DFT results

| compound | space group | system | theory | result | measured |
|---|---|---|---|---|---|
| triclinic Bi4Sb2Se4Te5 | P1, no. 1 | lead on the antimony site (next to 4 Se and 2 Te), 1 in 4 | HSE06+D3(BJ) | energy of substitution -0.3 eV | - |
| B2 RuV | - | - | WC | DOS within ~0.4 eV of E_F 1.678 states/eV per atom | - |
| cubic TaB (tantalum monoboride) | Fm-3m, no. 225 | - | WC | computed energy gap 0.0 eV | TaB (Cmcm): band gap = 0 eV (a metal, no gap) |
| tetragonal Rb2N3I(100) surface | P4/mbm, no. 127 | 12.4 Å film | r2SCAN meta-GGA | EA 0.9 eV | - |